Computed values

According to HSE06, a (010)-oriented surface of Fe2Hf3Si4 (No. 12) (t_film = 7.8 Å) has a work function of 4.36 eV.